Within r2SCAN, a neutral N vacancy in Mn8AlSi7N16 (P-4) is found to have a change in net magnetic moment per vacancy of 0.14 μ_B. Within r2SCAN, YPd<sub>4</sub>HgCd intermetallic (Cmmm, #65) is found to have a V/N of 17.6 Å3/atom.